Q: What does r2SCAN+rVV10 give for N on Te's site in free-standing monolayer GaTe (remark: not checked against measurements)?
A: The E_f(q = 0), N2 gas and solid Te references is 1.87 eV.

Q: What does rev-vdW-DF2 give for the reaction Ti(CH3)Cl3(g) + 2 SiCl4(g) + 6 H2(g) → TiSi2(s) + CH4(g) + 11 HCl(g) (remark: this method missed its lab check, putting depositions too far uphill)?
A: The E_elec(products) − E_elec(reactants) is 7.16 eV, the reaction free energy at 200 °C with each gas at 1 bar is 5.14 eV, the reaction free energy at 300 °C with each gas at 1 bar is 4.69 eV and the reaction free energy at 400 °C with each gas at 1 bar is 4.25 eV.

Task: estimate the r2SCAN+rVV10 result for wurtzite AlN with 8.33% B and 8.33% Gd on the cation sublattice (σ = 0, single SQS configuration, Al40B4Gd4N48).
Answer: mean BEC of N perpendicular to c -2.61 e and mean transverse (Born) effective charge Z*T of N for displacement and polarization along c -2.76 e

Q: What does transition-state theory with Eckart tunneling on r2SCAN-D4//ωB97X-D3(BJ) give for the gas-phase protolysis NbCl5 + H2O2 → Nb(OOH)Cl4 + HCl (remark: the same calculation in ωB97M-V missed its lab check on rates)?
A: The log₁₀[k∞(100 °C)/(cm³ molec⁻¹ s⁻¹)] is -14.4, the log₁₀[k∞(200 °C)/(cm³ molec⁻¹ s⁻¹)] is -14.3, the log₁₀[k∞(300 °C)/(cm³ molec⁻¹ s⁻¹)] is -14.2 and the log₁₀[k∞(400 °C)/(cm³ molec⁻¹ s⁻¹)] is -14.0.